First-principles data

monoclinic ZrO2 [P2_1/c], C–Ti defect pair (C_O–Ti_Zr), charge -1, spin 1/2, on the O site with 4 Zr at a mean 2.21 Å, about C1 symmetry, nucleus: Zr with 6 O at 2.04 to 2.32 Å and 1 C at 2.26 Å, 2.26 Å from the atom with the most spin by DFT-HSE06 (remark: not checked against measurements; this charge is never the stable one) => quadrupole coupling eQVzz/h of ⁹¹Zr -26.1 MHz, field-gradient asymmetry η 0.43